Relaxed structures from a DFT study of a 5-layer stack of MoSe2 in AbA CaC AbA BcB CaC stacking; sites lettered from the bottom, anions in capitals

They can include metastable forms, forms that only their symmetry keeps from distorting, and reference structures, such as a clean host or a free molecule. Many lattices were held, and may come from another functional.

A free-standing sheet (5 Mo and 10 Se atoms), relaxed in r2SCAN+rVV10:
15
Lattice="2.8598 -1.6511 0 2.8598 1.6511 0 0 0 44" pbc="T T F"
Se 0 0 7.2
Mo 1.907 0 8.861
Se 0 0 10.522
Se 3.813 0 13.773
Mo 0 0 15.434
Se 3.813 0 17.095
Se 0 0 20.34
Mo 1.907 0 22
Se 0 0 23.662
Se 1.907 0 26.906
Mo 3.813 0 28.566
Se 1.907 0 30.228
Se 3.813 0 33.477
Mo 0 0 35.138
Se 3.813 0 36.799

A free-standing sheet (5 Mo and 10 Se atoms), relaxed in rev-vdW-DF2:
15
Lattice="2.8525 -1.6469 0 2.8525 1.6469 0 0 0 44" pbc="T T F"
Se 0 0 7.29
Mo 1.902 0 8.969
Se 0 0 10.648
Se 3.803 0 13.804
Mo 0 0 15.484
Se 3.803 0 17.165
Se 0 0 20.321
Mo 1.902 0 22
Se 0 0 23.681
Se 1.902 0 26.836
Mo 3.803 0 28.515
Se 1.902 0 30.196
Se 3.803 0 33.351
Mo 0 0 35.03
Se 3.803 0 36.709

A free-standing sheet (5 Mo and 10 Se atoms), relaxed in optB86b-vdW:
15
Lattice="2.8502 -1.6456 0 2.8502 1.6456 0 0 0 44" pbc="T T F"
Se 0 0 7.261
Mo 1.9 0 8.94
Se 0 0 10.62
Se 3.8 0 13.79
Mo 0 0 15.47
Se 3.8 0 17.151
Se 0 0 20.321
Mo 1.9 0 22
Se 0 0 23.682
Se 1.9 0 26.85
Mo 3.8 0 28.529
Se 1.9 0 30.211
Se 3.8 0 33.379
Mo 0 0 35.059
Se 3.8 0 36.738

A free-standing sheet (5 Mo and 10 Se atoms), relaxed in LDA:
15
Lattice="2.8095 -1.6221 0 2.8095 1.6221 0 0 0 44" pbc="T T F"
Se 0 0 7.592
Mo 1.873 0 9.254
Se 0 0 10.918
Se 3.746 0 13.96
Mo 0 0 15.624
Se 3.746 0 17.288
Se 0 0 20.338
Mo 1.873 0 22
Se 0 0 23.666
Se 1.873 0 26.713
Mo 3.746 0 28.375
Se 1.873 0 30.041
Se 3.746 0 33.081
Mo 0 0 34.744
Se 3.746 0 36.407
